Q: What does DD-PBE0 on HSE06 geometries give for a manganese atom occupying a zirconium lattice site in monoclinic zirconia (P2$_{1}$/c) (charge -1, spin 2, about C1 symmetry, nucleus: Zr with 7 O at 2.05 to 2.28 Å, 3.13 Å from the atom with the most spin) (remark: hardly checked against measurements for such a metal; the isotropic part lacks core polarization)?
A: The axial hyperfine parameter b of ⁹¹Zr (defined by A∥ = a + 2b) is -0.43 MHz.

Q: What does DFT-HSE06 give for a cobalt atom occupying a hafnium lattice site in ordered Hf$_{0.5}$Zr$_{0.5}$O$_{2}$ (Pc) (polar orthorhombic phase, Hf and Zr in alternate (001) planes, charge -1, spin 2, about C1 symmetry, nucleus: Zr with 7 O at 2.00 to 2.29 Å, 3.54 Å from the atom with the most spin) (remark: hardly checked against measurements for such a metal; the isotropic part lacks core polarization)?
A: The axial hyperfine parameter b of ⁹¹Zr (defined by A∥ = a + 2b) is -0.39 MHz.